RbMg4Sb3 (R-3m), Bi substituting for Mg (4-fold site), 1 in 16 by MACE-MPA-0 (machine-learned potential) => ΔE_sub 1.5 eV